First-principles data

InBF<sub>4</sub> in Pnma, No. 62 by r2SCAN with independent particles and HSE06's gap, where absorption reaches 1 per μm → photon energy at which the absorption coefficient reaches 1 μm⁻¹ 5.51 eV
zirconium copper silicide (ZrCuSi) in P4/nmm, No. 129 by r2SCAN → magnetization M 0.0 Bohr magnetons per atom
perovskite CaFeO<sub>3</sub> in Pnma, No. 62 by r2SCAN+U → calculated band gap E<sub>g</sub> 0.0 eV
sodium osmium phosphide (NaOs<sub>2</sub>P<sub>2</sub>) in I4/mmm, No. 139 by r2SCAN → intraband plasma energy at the r2SCAN level 4.07 eV, r2SCAN square-wire resistivity ρ (w = 8 nm, T = 300 K) 45.4 micro-ohm cm, phonon-limited electrical resistivity at 77 K from the Ziman formula 6.19 micro-ohm cm, r2SCAN phonon-limited TCR at 300 K 0.37 % per K, electron transport lifetime τ<sub>tr</sub> at 300 K (Drude model, r2SCAN) 7.7 fs, ratio of the largest to the smallest principal resistivity calculated with r2SCAN 2.14
thallium bismuth arsenide (Tl<sub>3</sub>BiAs<sub>2</sub>) in P3m1, No. 156 by r2SCAN → calculated band gap E<sub>g</sub> 0.0 eV
titanium tantalum zinc germanide (Ti<sub>2</sub>Ta<sub>4</sub>ZnGe) in P4/mmm, No. 123 by r2SCAN → formation energy per atom -0.2 eV/atom
intermetallic Ca<sub>2</sub>Pd<sub>2</sub>Al in Immm, No. 71 by phonons alone in r2SCAN, at 300 K → mean free path of conduction electrons at 300 K with the r2SCAN meta-GGA 14.3 nm
thorium cobalt antimonide (ThCoSb) in P6<sub>3</sub>mc, No. 186 by r2SCAN (remark: the magnetic order is undecided) → magnetization M 0.0 Bohr magnetons per atom
intermetallic IrPdBe<sub>2</sub> in Fm-3m, No. 225 by r2SCAN → calculated band gap E<sub>g</sub> 0.0 eV
YFe2SiC in Cmcm by PBEsol → formation energy per atom -0.6 eV/atom
rubidium molybdenum arsenide (Rb<sub>2</sub>Mo<sub>3</sub>As<sub>3</sub>) in P-6m2, No. 187 by r2SCAN+rVV10 → formation energy per atom -0.4 eV/atom
lead mercury bromide (Pb<sub>2</sub>HgBr<sub>6</sub>) in R-3, No. 148 by r2SCAN → average electron effective mass 3.50 mₑ